{"compound": "V_As near the Al2O3/In0.5Ga0.5As(110) interface", "system": "3.1 Å deep in In0.5Ga0.5As, measured from interface 1 (upper (110) face of In0.5Ga0.5As against Al2O3), 2 Ga + 2 In neighbours", "method": "TASK", "remark": "one site in one model; includes a wider rearrangement of the stack; not converged with the cell's size; the same calculation in HSE06 missed its lab check", "+1/0 CTL relative to the In0.5Ga0.5As VBM [eV]": 0.34, "0/-1 CTL relative to the In0.5Ga0.5As VBM [eV]": 0.45}